compound, case, theory, remark, C_Q (e²qQ/h) of ¹⁷O [MHz]
amorphous InGaZnO4 with a low mass density of 5.53 g cm⁻³, "O atom (bonded to 2 In and 1 Ga; 3.10 Å from the defect) at an O vacancy (charge 0; the missing O was bonded to 1 In, 1 Ga and 2 Zn; nearest metals Ga at 1.6 Å, Zn at 1.8 Å, In at 2.2 Å, Zn at 2.6 Å and Ga at 3.5 Å)", HSE06 on r2SCAN geometries, such values missed their lab check; a learned potential made the glass, 5.38